First-principles data

## O diffusion along the coincidence interface of Mo(110) with N-terminated wurtzite AlN(000-1), matched at 6:5 surface cells, rotated by 19.5°, AlN strained by 1.4% and -0.6%
RPBE results
remark: the same calculation in r2SCAN missed its lab check; an idealized interface; the path in the bulk is nearly flat, and its top is unsure
change in diffusion activation energy from bulk to boundary (direction of lowest activation energy): 2.06 eV
effective boundary activation energy with segregation, Qgb + E_seg, minus the bulk activation energy (lowest-Q direction): -0.36 eV

## S diffusion along the coincidence interface of Cu(111) with O-terminated α-quartz SiO2(0001), near-coincidence 4:1 cell, rotated through 0°, SiO2 layer under 2.8% and 2.8% in-plane strain
RPBE results
remark: the same calculation in r2SCAN missed its lab check; an idealized interface; may depend on the cell's width
change in diffusion activation energy from bulk to boundary (direction of lowest activation energy): -0.31 eV
effective boundary activation energy with segregation, Qgb + E_seg, minus the bulk activation energy (lowest-Q direction): -1.30 eV

## Mn diffusion along the Σ9 (114)[1-10] symmetric tilt grain boundary in fcc Cu
GGA-PBEsol results
remark: the same calculation in r2SCAN missed its lab check; may depend on the cell's width
change in diffusion activation energy from bulk to boundary (direction of lowest activation energy): -0.25 eV
effective boundary activation energy with segregation, Qgb + E_seg, minus the bulk activation energy (lowest-Q direction): -0.44 eV

## Si self-diffusion along the Σ3 (112)[1-10] symmetric tilt grain boundary in diamond-cubic Si, charge 0
GGA-PBEsol results
remark: not checked against measurements; a filled level lies in the conduction band, so the defect's own charge may not be the cell's; not relaxed in its magnetic state
change in diffusion activation energy from bulk to boundary (direction of lowest activation energy): -1.20 eV

## P diffusion along the Σ9 (221)[1-10] symmetric tilt grain boundary in fcc Rh
RPBE results
remark: the same calculation in r2SCAN missed its lab check; may depend on the cell's width
change in diffusion activation energy from bulk to boundary (direction of lowest activation energy): -1.21 eV
effective boundary activation energy with segregation, Qgb + E_seg, minus the bulk activation energy (lowest-Q direction): -2.89 eV

## Zn transport along the coincidence interface of Cu(111) with Ti(0001), domain matching at 4:3 surface unit cells, 30° twist, Ti carrying strains of -0.6% and -0.6%
RPBE results
remark: the same calculation in r2SCAN missed its lab check; an idealized interface; may depend on the cell's width
change in diffusion activation energy from bulk to boundary (direction of lowest activation energy): -0.36 eV
effective boundary activation energy with segregation, Qgb + E_seg, minus the bulk activation energy (lowest-Q direction): -0.39 eV